formula & symmetry & case & theory & remark & E_vac − E_CBM [eV] \\
\hline
ordered Ga0.4Al0.6As & - & thin (100)-oriented layer, ~8 Å thick ({110} of the parent cubic lattice), outermost As replaced by Sb & GGA-PBE & - & 4.0 \\
beta-PbO & Pbcm, orthorhombic & freestanding sheet, 1 ML & PBE+D3 & - & 2.1 \\
Si3H & - & freestanding sheet, F-terminated in place of the outermost H & GGA-PBEsol & - & 5.8 \\
Pb3SnO4 & Pm, monoclinic & freestanding sheet, 1 ML & vdW-DF-C09 & doubtful & 2.6 \\
InGaSe2 & Cm & sheet, 2 layers & DFT-LDA & doubtful & 4.8 \\
BiSb3Se3Te3 & - & freestanding sheet & r2SCAN+D4 & doubtful & 4.2 \\
(001)-oriented rock-salt CsCl surface & Fm-3m, cubic & 13.8 Å thick film & vdW-DF-C09 & - & 0.5 \\
(010)-oriented ordered Sn0.5Ge0.5Te surface & Cm, monoclinic & 8.6 Å thick film & GGA-PBE & - & 4.0 \\